Formula & Symmetry & Functional & Cell volume per atom [Å3/atom] \\
\hline
Y$_{2}$PtSe$_{4}$ & P4/mmm, #123 & r²SCAN+rVV10 & 24 \\
LaCo$_{2}$AlO$_{5}$ & P1, #1 & r²SCAN+U & 11 \\
AlRuVO5 & P4/nmm & r²SCAN+U & 12 \\
Ca$_{2}$CoFe$_{2}$N$_{3}$ & Fddd, #70 & r2SCAN & 14 \\
Nb2Mn3Ge & P63/mmc & r2SCAN & 15 \\
Cu$_{2}$MgGeSe$_{4}$ & Pmn2$_{1}$, #31 & r²SCAN+rVV10 & 22 \\
IrBe$_{3}$ & Pmmn, #59 & PBEsol & 9 \\
W$_{2}$Mo$_{2}$Mn & P4/nmm, #129 & r2SCAN & 15 \\
LiY & Fd-3m & r2SCAN & 26 \\
CuNiPd$_{3}$Se$_{4}$ & P2$_{1}$, #4 & r2SCAN & 18 \\
Mg$_{3}$CrN$_{4}$ & Pmn2$_{1}$, #31 & r2SCAN & 12 \\
MnFe$_{6}$In$_{3}$GaTiO$_{18}$ & Pc, #7 & r²SCAN+U & 11 \\